Within r²SCAN, a defect pair of a C substitutional on O and a N substitutional on O in baddeleyite-type hafnium oxide (net charge +3, at the O lattice position having 3 Hf atoms 2.04 to 2.14 Å away) is found to have a QTAIM charge of a single Hf atom 2.2 Å away from the defect centre of 2.57 e, a QTAIM charge of a single O atom 2.5 Å away from the defect centre of -1.31 e, a QTAIM charge of a single Hf atom 2.6 Å away from the defect centre of 2.59 e, a QTAIM charge of a single O atom 2.6 Å away from the defect centre of -1.34 e, an average partial charge from Bader analysis of 2 oxygen atoms 2.7 Å away from the defect center of -1.31 e and a QTAIM charge of a single O atom 2.8 Å away from the defect centre of -1.36 e.